With PET-OMat-S (machine-learned potential), we obtain for RbGeBrI2 (Cm) a frequency of the lowest Γ-point optical mode (negative values denote imaginary frequencies) of 13.37 cm-1. Calculations on orthorhombic Ni<sub>4</sub>ZnO<sub>5</sub> (Immm, orthorhombic) ((001)-plane biaxial strain: -0.75%) with rigid-ion Morse (force field) yield a V/N of 9.1 Å^3/atom. With DFT (PBE), we obtain for tetragonal SnGe<sub>3</sub> (P-4m2, tetragonal) an average DOS within approximately ±0.2 eV of the Fermi level of 0.062 states/eV per atom. Calculations on monoclinic SnSiO<sub>4</sub> (C2, monoclinic) (1.5 GPa) with PBEsol+D3(BJ) yield a m<sub>e</sub>* of 0.87 m_e. With LDA+U, we obtain for ramsdellite MnO2 (Pnma) (remark: not the ground state) a magnetization M of 1.00 Bohr magnetons per atom. With DFT (PBEsol), we obtain for In2Al5AsSb4P2 (Cm) (+0.5% uniaxial strain along [100]) a hole effective mass (harmonic mean over directions) of 0.267 m_e, an E<sub>strain</sub> of 0.121 meV per atom and a uniaxial stress σ (positive in tension) of 0.291 GPa. Calculations on CuPt-ordered In<sub>2</sub>AsSb with DFT (r2SCAN) yield an enthalpy of formation of -0.29 eV/atom. Calculations on rhombohedral InGaAs<sub>2</sub> (R-3m, rhombohedral) (in the InGaSb<sub>2</sub> lattice) with r²SCAN+SOC yield an average DOS within approximately ±0.2 eV of the Fermi level of 0.684 states/eV per atom and an average Fermi velocity of 6.409 10⁵ m/s.